- Hf8AlGaGe2B4 (Imm2): PBEsol (remark: doubtful: the cells may differ in a second way, such as a distortion that only some of them made, so their differences needn't come from the stated change) density of states within about 0.4 eV of the Fermi level 0.580 states/eV per atom, energy of mixing from Hf4GaGeB2 and Hf4AlGeB2 in the P-6m2 structure 0.494 meV/atom
- Ta2Mo3 (I4/mmm): HSE06 density of states within about 0.4 eV of the Fermi level 0.476 states/eV per atom
- monoclinic Bi3Na6K6Sb (Cm): PET-OMat-S (machine-learned potential) volume 38.3 Å³ per atom
- monoclinic Zn2Sr3Ba (C2/m), (110) surface, slab thickness = 4.3 Å: PET-OMat-S (machine-learned potential) surface energy 0.40 J/m²
- orthorhombic AgRb2Br3Cl (Amm2): HSE06 density of states within about 0.4 eV of the Fermi level 0.329 states/eV per atom, shear modulus (Hill average) 5.12 GPa, Young's modulus (Hill average) 13.06 GPa, Poisson's ratio (Hill average) 0.275
- hexagonal TaHfB4 (P6/mmm), (11-20) surface, slab thickness = 9.3 Å: HSE06 (remark: doubtful: it includes the strain energy of another functional's geometry) surface energy 2.89 J/m²
- monoclinic HgZnSn4Pb2Se8 (C2/m): HSE06 density of states within about 0.4 eV of the Fermi level 0.121 states/eV per atom
- tetragonal TaCrSr2O6 (I4/m), Va_Sr⁰, 30-atom supercell: r2SCAN+rVV10 (remark: not the ground state; doubtful: the run may have ended in a false, metastable or unconverged electronic or spin state) largest spin moment on one atom 2.178 μB